Calculated properties

GeSiC2 (space group P-4m2) by DFT (r2SCAN) -> calculated largest gap near EF 1.798 eV, calculated highest occupied to lowest unoccupied eigenvalue gap 1.798 eV
wolframite-type TaInO₄, (0 0 1) surface, film 7.8 angstroms in thickness by DFT-PBEsol -> specific surface energy 1.5 J m-2
ZrCuSn2 (space group P4/nmm) by DFT-PBEsol (remark: without LO-TO splitting) -> highest phonon wavenumber at q = 0 (without LO–TO splitting) 206 1/cm
Heusler AlMn₂V (space group Fm-3m, cubic) by DFT-PBEsol (remark: doubtful) -> density of states N(E) averaged over approximately EF ± 0.2 eV 0.717 states/eV per atom, ⟨vF⟩ 2.222 10⁵ m/s, spin polarization near EF -91.41 %, largest atomic spin magnetic moment 1.309 μ_B [measured: ordered moment = 1.5 μB (L21, for Mn, 298 K, neutron powder diffraction)]
ZrHf₂Se₆, ultrathin sheet by DFT-PBEsol -> calculated largest gap near EF 0.372 eV, calculated highest occupied to lowest unoccupied eigenvalue gap 0.372 eV
ScKO₂ (space group R-3m, rhombohedral), Rb-on-K substitution, 1 in every 7 substituted by DFT-PBE (remark: doubtful: it includes the strain energy of another functional's geometry) -> ΔE_sub 0.5 eV
ordered K₀.₅Li₀.₅NbSe₂ (space group P-3m1, trigonal), (11-20) surface, film 7.0 angstroms in thickness by DFT-PBE -> E_vac − E_VBM 3.1 eV
CSi₇ (space group Amm2, orthorhombic), neutral vacancy on the Si sublattice (site 2 of 5), 32-atom cell, C-rich growth conditions by MACE-MPA-0 (machine-learned potential) -> formation energy E_f 1.3 eV
PtSrGe₃ (space group I4mm, tetragonal), (1 0 0) surface, film 4.5 angstroms in thickness by DFT (r2SCAN) -> calculated band gap 0.0 eV [measured: bulk PtSrGe3 (BaNiSn3 type, I4mm): band gap = 0 eV (a metal, no gap)]
Tl₂Ba (space group P6₃/mmc, hexagonal), (10-10) surface, film 13.6 angstroms in thickness by DFT-PBEsol -> specific surface energy 0.8 J m-2
MnTe₂ (space group Pa-3, cubic), S-on-Te substitution, 1 in every 16 substituted by DFT (LDA) -> cell length a 6.170 angstrom, average distance from the dopant site to its 3 nearest neighbors 2.368 angstrom, atomic volume change ΔΩ/Ω0 -2.039 %
NiLaSi (space group I4₁md, tetragonal), (1 1 0) surface, film 7.4 angstroms in thickness by DFT-PBE -> mean nearest-neighbor separation 2.507 angstrom, film thickness (nucleus to nucleus) 5.686 angstrom, separation of the closest pair of atoms 2.257 angstrom